DFT results

[r2SCAN ΔSCF] non-crystalline Ga-Zn oxide of metal composition Ga:Zn = 5:1, pristine, quenched model 6 (remark: such values missed their lab check; a learned potential made the glass): change in the site-averaged binding-energy spacing ΔEB(O 1s − Ga 2p) on going from crystalline β-Ga2O3 to the sample = -0.13 eV, change in the mean O 1s − Zn 2p binding energy difference relative to crystalline ZnO = 0.13 eV